DFT results

Within optB88-vdW//rev-vdW-DF2, the reaction CH3OH* → CH3O* + H* on Ru(0001) precovered with 0.6 cymene per nm² (1.59 nm² cell, cymene: p-cymene) (remark: the same calculation in rev-vdW-DF2 missed its lab check on clean surfaces' barriers; the clean surface's cell may differ in width) is found to have an energy of the transition state less that on the clean surface, both relative to the gas of -0.01 eV.